{"formula": "SrCaIn4O8", "sg": "R3m", "xc": "r2SCAN meta-GGA", "electron effective mass in the ab plane [m_0]": 0.25, "conduction-band effective mass along c [m_0]": 0.23}
{"formula": "NiMnTeO₆", "sg": "P4₂nm, No. 102", "xc": "r2SCAN+U", "electron effective mass in the ab plane [m_0]": 0.49, "conduction-band effective mass along c [m_0]": 2.7}